First-principles data

Sc$_2$InGaO$_6$ in P-3m1 (+1.5% [0001] uniaxial strain) was studied in PBE, where its lowest optical-branch frequency at the BZ center (negative for an imaginary mode) equals 59.10 cm-1, its average ε$_∞$ equals 4.796, its static refractive index n(0) averaged over directions equals 2.190 and its birefringence Δn (n$_e$ − n$_o$) equals -0.052.
Within SevenNet-l3i5 (machine-learned potential), Cu2ScAlO4 in P-3m1 is found to have a lowest optical-branch frequency at the BZ center (negative for an imaginary mode) of 61.19 cm-1.
Within GFN1-xTB (tight binding), WSSe in P-3m1 (under uniaxial strain of +2.4% in the [1-100] direction, other dimensions fixed) is found to have a lowest optical-branch frequency at the BZ center (negative for an imaginary mode) of 20.92 cm-1.
Within PBE, ordered InP$_{0.6}$As$_{0.4}$ in I-4m2 is found to have a lowest optical-branch frequency at the BZ center (negative for an imaginary mode) of 43.32 cm-1.
GaAl$_2$B$_2$As$_5$ in Imm2 (-2% [100] uniaxial strain) was studied in r2SCAN, where its lowest optical-branch frequency at the BZ center (negative for an imaginary mode) equals 71.93 cm-1.
Within PET-OMat-S (machine-learned potential), ScGaAl$_2$N$_4$ in P3m1 is found to have a lowest optical-branch frequency at the BZ center (negative for an imaginary mode) of 96.09 cm-1.
Within PBE, ordered Si$_{0.5}$Ge$_{0.5}$ in Imm2 ((001) plane strained biaxially by +1%) is found to have a lowest optical-branch frequency at the BZ center (negative for an imaginary mode) of 61.70 cm-1.
Sc$_2$Al$_3$BN$_6$ in Cm was studied in PET-OMat-S (machine-learned potential), where its lowest optical-branch frequency at the BZ center (negative for an imaginary mode) equals -392.3 cm-1.
TlAsS$_2$ in R-3m was studied in PBEsol, where its lowest optical-branch frequency at the BZ center (negative for an imaginary mode) equals 46.51 cm-1.
Within CHGNet 0.3.0 (machine-learned potential), Ti$_3$CN$_2$ in P-3m1 ((0001) plane strained biaxially by +1.5%) is found to have a lowest optical-branch frequency at the BZ center (negative for an imaginary mode) of 101.9 cm-1.
LaAgO2 in P63/mmc (at 20 GPa) was studied in PBE, where its lowest optical-branch frequency at the BZ center (negative for an imaginary mode) equals -38.34 cm-1, its average ε$_∞$ equals 5.175, its static refractive index n(0) averaged over directions equals 2.275 and its birefringence Δn (n$_e$ − n$_o$) equals -0.111.
Within PBEsol, ScYAlN3 in P3m1 is found to have a lowest optical-branch frequency at the BZ center (negative for an imaginary mode) of 61.35 cm-1 and an average ε$_∞$ of 6.543.